Calculated properties

rhombohedral SrTeSO6 [No. 146] was studied in MACE-MPA-0+D3(BJ) (machine-learned potential) (remark: doubtful: the cell and its end members may not have kept one structure), where its enthalpy of mixing ΔH_mix from the R3 end members SrS2O6 and SrTe2O6 equals 260.6 meV per atom.